Calculated properties

A neutral Al vacancy in ScAlO3 perovskite (space group Pnma) (Al-rich) was studied in DFT-r2SCAN, where its energy of formation equals 13.07 eV.
Within DFT-r2SCAN, a neutral N vacancy in ThHf<sub>2</sub>N<sub>4</sub> (space group Pnma) (μ_N at the N-rich limit) is found to have an energy of formation of 2.46 eV.
Within DFT-r2SCAN, a neutral Mn vacancy in MnCo<sub>2</sub>Ga<sub>4</sub> (space group Immm) (μ_Mn at the Mn-rich limit) is found to have an energy of formation of 0.32 eV.
A neutral Y vacancy in CsY<sub>2</sub>CuS<sub>4</sub> (space group Cmcm) (μ_Y at the Y-rich limit) was studied in DFT-r2SCAN, where its energy of formation equals 7.32 eV.
A neutral Ag vacancy in stannite Ag<sub>2</sub>CdGeSe<sub>4</sub> (μ_Ag at the Ag-rich limit) was studied in r²SCAN+rVV10, where its energy of formation equals 0.33 eV.
A neutral Te vacancy in rhombohedral GeTe (μ_Te at the Te-rich limit) was studied in r²SCAN+rVV10, where its energy of formation equals 2.15 eV.
A neutral Sr vacancy in Sr<sub>2</sub>Pt<sub>2</sub>Sn (space group C2/c) (μ_Sr at the Sr-rich limit) was studied in DFT-r2SCAN, where its energy of formation equals 2.38 eV.
A neutral Ba vacancy in Ba<sub>3</sub>(BO<sub>3</sub>)As (space group P6<sub>3</sub>/mmc) (μ_Ba at the Ba-rich limit) was studied in r²SCAN+rVV10, where its energy of formation equals 4.53 eV.
Within DFT-r2SCAN, a neutral O vacancy in Ca<sub>3</sub>MoO<sub>6</sub> (space group P2<sub>1</sub>/c) (μ_O at the O-rich limit) is found to have an energy of formation of 4.83 eV.
A neutral O vacancy in Sr4Zr4O11 (space group Pm) (O-rich) was studied in r²SCAN+rVV10, where its energy of formation equals 6.64 eV.
Within DFT-r2SCAN, a neutral O vacancy in SrGe<sub>4</sub>O<sub>9</sub> (space group P321) (μ_O at the O-rich limit) is found to have an energy of formation of 3.22 eV.
Within DFT-r2SCAN, a neutral Sc vacancy in Sc<sub>2</sub>AgGe<sub>2</sub> (space group P4/mbm) (μ_Sc at the Sc-rich limit) is found to have an energy of formation of 3.12 eV.
A neutral Te vacancy in Ge<sub>3</sub>Te<sub>4</sub> (space group R-3m) (μ_Te at the Te-rich limit) was studied in r²SCAN+rVV10, where its energy of formation equals 0.80 eV.
Within DFT-r2SCAN, a neutral Cd vacancy in CaAl2Si2-type BaCd2As2 (space group P-3m1) (Cd-rich) is found to have an energy of formation of 2.05 eV.
Within DFT-r2SCAN, a neutral N vacancy in LiGe<sub>2</sub>N<sub>3</sub> (space group Cmc2<sub>1</sub>) (μ_N at the N-rich limit) is found to have an energy of formation of 2.23 eV.
Within DFT-PBEsol, a neutral In vacancy in AgMg<sub>2</sub>InTe<sub>4</sub> (space group I-42m) (μ_In at the In-rich limit) is found to have an energy of formation of 3.14 eV.